Computed values

compound & symmetry & case & functional & rise of the phonon-limited resistivity with temperature at 300 K in r2SCAN, with any correction for spin-orbit coupling [% per K] \\
\hline
Hf2CN & R-3m & spin-orbit: if heavy & Ziman's formula (on r2SCAN's electron-phonon coupling, with PBEsol's spin-orbit correction) & 0.457 \\
Pt4 Se1 Te3 & R3m & spin-orbit: if heavy & Ziman's formula (on r2SCAN's electron-phonon coupling, with PBEsol's spin-orbit correction) & 0.348 \\